Task: estimate the transition-state theory on r²SCAN+rVV10 result for 1,2-ethanedithiol adsorbed on bare Cu(111) (0.88 nm² cell, gas at 10 Pa).
Answer: log10 of the equilibrium fractional coverage by the intact molecule, ignoring reactions (250 °C) -1.8

Q: What does rev-vdW-DF2 give for the reaction Rh(acac)(cod)* → Rh(cod)* + acac* on Rh(111) precovered with 5.1 H per nm² (1.57 nm² cell, acac: acetylacetonate, cod: 1,5-cyclooctadiene) (remark: DFT didn't follow the whole path; an earlier saddle may be higher)?
A: The Rh-O distance in the transition state (breaking bond) is 2.75 Å, the magnitude of the transition state's imaginary frequency (rigid slab) is 36 cm-1, the net Bader charge on the adsorbate in the transition state is -0.41 e and the zero-point correction to the forward barrier is -0.05 eV.

Task: estimate the LAK on r²SCAN geometries result for an O atom (bonded to 3 In and 2 Zn; 2.66 Å from the defect) at interstitial H (charge -1; as H on metal; nearest metals In at 1.8 Å, In at 2.5 Å, In at 2.9 Å, In at 3.2 Å and Zn at 3.3 Å) in amorphous InGaZnO_x (In/Ga/Zn molar ratio 2/1/3) (remark: such values missed their lab check; a learned potential made the glass; usually not the lowest form at this charge).
Answer: quadrupole coupling C_Q of ¹⁷O 1.34 MHz

Task: estimate the RPBE//rev-vdW-DF2 result for the reaction Ru(acac)3(g) + 3/2 BH3(g) → Ru(s) + 3/2 BH2OC(CH3)(CHC(CH3)(O))(g) + 3/2 Hacac(g) (Hacac: acetylacetone (enol), acac: acetylacetonate) (remark: this method missed its lab check, putting depositions too far uphill).
Answer: electronic reaction energy -3.83 eV, reaction free energy with each gas at 1 bar (200 °C) -4.21 eV, reaction free energy with each gas at 1 bar (300 °C) -4.31 eV and reaction free energy with each gas at 1 bar (400 °C) -4.40 eV

Task: estimate the DFT (r2SCAN) result for B replacing Ca in fluorite CaF2.
Answer: distance from the B atom to its nearest neighbour, F (charge -3) 1.46 Å and displacement of the B atom from the lattice site (charge -3) 1.77 Å

Q: What does collision-limit rate theory on PW6B95-D3(BJ)//ωB97X-D3(BJ) (ωB97X-V for some structures) give for the gas-phase protolysis MoCl5 + HCOOH → Mo(HCOO)Cl4 + HCl (remark: the same calculation in ωB97M-V missed its lab check on rates; no saddle was found, and the real rate may be far lower)?
A: The log10 of an upper bound on the rate constant in cm³ molecule⁻¹ s⁻¹ (100 °C, high-pressure limit) is -10.3, the log10 of an upper bound on the rate constant in cm³ molecule⁻¹ s⁻¹ (200 °C, high-pressure limit) is -10.3, the log10 of an upper bound on the rate constant in cm³ molecule⁻¹ s⁻¹ (300 °C, high-pressure limit) is -10.3 and the log10 of an upper bound on the rate constant in cm³ molecule⁻¹ s⁻¹ (400 °C, high-pressure limit) is -10.3.

Q: What does optB88-vdW//r²SCAN+rVV10 give for trimethylaluminium adsorbed on a full inhibitor layer of acetic acid (bound by AcOH → C2H3O2* + ½ H2; 7.4 per nm²), less one molecule per cell, on bare W(110) (1.48 nm² cell) (remark: not checked against measurements; a better pose may have been missed; the inhibitors move aside, over an unknown barrier)?
A: The molecular adsorption energy (negative if bound) is -0.16 eV.

Task: estimate the scalar-relativistic r²SCAN result for the boron–manganese neutral-atom pair in isolation (unrestricted formalism, lowest electronic state obtained) (remark: spin-contaminated, so the true ground state's may differ).
Answer: net number of unpaired spins (0.9 Å apart) 2, net number of unpaired spins (1.3 Å apart) 2, net number of unpaired spins (1.4 Å apart) 2, net number of unpaired spins (1.5 Å apart) 4 and net number of unpaired spins (1.6 Å apart) 4

Task: estimate the DFT-PBEsol result for Si on Mo's site in alpha-MoSi2 (I4/mmm) (remark: not checked against measurements).
Answer: lowest principal value of the elastic dipole (positive if it expands the crystal) -2.3 eV, middle principal value of the elastic dipole (positive if it expands the crystal) 5.7 eV and highest principal value of the elastic dipole (positive if it expands the crystal) 10.7 eV

Task: estimate the DFT-PBEsol result for polar orthorhombic (Pca21) Hf0.5Zr0.5O2 (coherent with the (001) plane of the polar phase at +3% biaxial strain, in its own most stable orientation, one SQS supercell (Hf16Zr16O64)) (remark: not checked against measurements).
Answer: shortest edge of the pseudocubic cell 4.942 Å, middle edge of the pseudocubic cell 5.185 Å and longest edge of the pseudocubic cell 5.400 Å

Q: What does PBE0-D3(BJ)//ωB97X-D3(BJ) give for the gas-phase dissociative electron attachment e⁻ + InH(OtBu) → In(OtBu) + H⁻ (remark: not checked against measurements)?
A: The thermochemical threshold energy at 0 K is 0.31 eV.

Task: estimate the r²SCAN+rVV10 result for a C atom (bonded to 3 H and N; one of 2 alike) of intact adsorbed SiH3(NMe2) on bare a-InGaZnO4 (θ = 0.86 nm⁻²) (remark: one small patch, and a learned potential made the glass; at best metastable, as a reacted form is lower).
Answer: shortest bond length C-H 1.09 Å, longest bond length C-H 1.10 Å, bond length C-N 1.48 Å and height above the adsorbate-free surface's top heavy atom 1.2 Å

Task: estimate the DFT (r2SCAN) result for In-doped wurtzite Al0.67Sc0.33N with In on 8.33% of cation sites (fully relaxed, single Al28Sc16In4N48 SQS, single domain) (remark: the same calculation in r2SCAN+rVV10 missed its lab check).
Answer: piezoelectric constant d33 18.9 pm/V, piezoelectric constant d31 -7.0 pm/V, piezoelectric constant d15 -2.7 pm/V and piezoelectric constant d33,f of a clamped film (along c) 10.51 pm/V

Task: estimate the rev-vdW-DF2 result for an ordered monolayer of the phosphonic acid C2H7O3P (R-PO(OH)2 → RPO3H* + ½ H2, R = ethyl) on clean molybdenum (110) surface (4.77 × 10¹⁴ molecules/cm², 1 per cell) (remark: not checked against measurements).
Answer: reaction energy per molecule (from the uncoated surface and the gas, negative if favourable) -2.94 eV, reaction energy per area (from the uncoated surface and the gas, negative if favourable) -14.0 eV/nm² and work function of the uncoated surface 4.85 eV

Q: What does r²SCAN on r²SCAN+rVV10 geometries give for a surface Ge atom (bonded to 3 Ge, and to N of the adsorbate; 0.6 Å below the adsorbate-free surface's top heavy atom) beside reacted NF3 (split into F2N (on Ge) and F (on Ge)) on bare Ge(100), with buckled dimers (p(2×2)) (coverage 0.78 per nm²) (remark: other products may be lower)?
A: The Bader charge of Ge (ground state) is 0.42 e and the Bader charge of Ge (with the core hole, counting its charge) is 0.16 e.

Task: estimate the ωB97M-V//PBE0-D3(BJ) result for the gas-phase reaction Cu(acac) → Cu + acac (acac: acetylacetonato) (remark: not checked against measurements).
Answer: bond dissociation enthalpy at 298 K 333.5 kJ/mol, Gibbs energy of reaction at 298 K and 1 bar 289 kJ/mol, Gibbs energy of reaction at 500 K and 1 bar 258 kJ/mol and Gibbs energy of reaction at 700 K and 1 bar 227 kJ/mol